Simulation summary

We ran r²SCAN on a F–B defect pair (F(i)–B(Si)) in elemental silicon-I (charge 0, C1 but nearly Cs symmetry, local vibrational mode: the highest of 4, mainly a stretch of Si-B) and found that its mode kinetic energy fraction on the defect B is 0.79, its fraction of the mode's kinetic energy on a Si atom 1.77 Å from the defect's F atom is 0.16 and its tilt of the defect B atom's oscillation direction away from ⟨111⟩ is 25 °.
We ran r²SCAN on N on O's site next to interstitial H in HfO2 (Pca21) (charge -2, at a 4-fold site of O, C1 symmetry, local vibrational mode: the 3rd highest of 3) and found that its mode kinetic energy fraction on the defect H is 0.90, its fractional contribution to the kinetic energy of the mode from one oxygen atom located 2.20 Å from the defect hydrogen is 0.04 and its fractional contribution to the kinetic energy of the mode from one oxygen atom located 2.28 Å from the defect hydrogen is 0.02.